Simulation summary

Task: estimate the HSEsol result for CsAgBr<sub>2</sub> [#63].
Answer: calculated band gap E<sub>g</sub> 3.17 eV

Task: estimate the PBE result for K<sub>7</sub>AsTe<sub>2</sub> [#12].
Answer: calculated band gap E<sub>g</sub> 0.14 eV

Q: What does r2SCANh give for HgWO<sub>4</sub> [#88]?
A: The calculated band gap E<sub>g</sub> is 3.30 eV.

Q: What does r2SCAN give for Ba<sub>3</sub>NbVO<sub>8</sub> [#160]?
A: The calculated band gap E<sub>g</sub> is 4.33 eV.

Task: estimate the r2SCAN result for PdAuSb<sub>4</sub> [#14].
Answer: calculated band gap E<sub>g</sub> 0.00 eV

Task: estimate the HSE06 result for CsPb [#15].
Answer: calculated band gap E<sub>g</sub> 1.00 eV

Task: estimate the HSE06 result for Ca<sub>2</sub>NI [#194].
Answer: calculated band gap E<sub>g</sub> 3.39 eV

Q: What does DD-r2SCANH with spin-orbit coupling give for NaBeAsO<sub>4</sub> [#7]?
A: The calculated band gap E<sub>g</sub> is 8.80 eV.

Q: What does HSE06 give for HgInAlTe<sub>4</sub> [#82]?
A: The calculated band gap E<sub>g</sub> is 1.76 eV.

Task: estimate the r2SCAN+rVV10 result for Na<sub>2</sub>AgBi [#63].
Answer: calculated band gap E<sub>g</sub> 0.68 eV

Experimentally, TlBiS2 (R-3m) has a band gap of 0.4 eV.
Task: estimate the HSE06+D3 result for TlBiS2 [R-3m].
Answer: calculated band gap E<sub>g</sub> 0.74 eV

Task: estimate the DD-r2SCANH with spin-orbit coupling result for Na<sub>2</sub>ZnTiO<sub>4</sub> [#20].
Answer: calculated band gap E<sub>g</sub> 6.82 eV

Task: estimate the r2SCAN result for CaRhAs [Pnma].
Answer: calculated band gap E<sub>g</sub> 0.00 eV

Q: What does PBE give for Cs2KAgF6 [Fm-3m]?
A: The calculated band gap E<sub>g</sub> is 0.91 eV.

Task: estimate the r2SCANh result for Mg<sub>7</sub>Al<sub>2</sub>O<sub>10</sub> [#10].
Answer: calculated band gap E<sub>g</sub> 6.60 eV

Task: estimate the HSE06 result for NaNbS<sub>2</sub> [#194].
Answer: calculated band gap E<sub>g</sub> 1.13 eV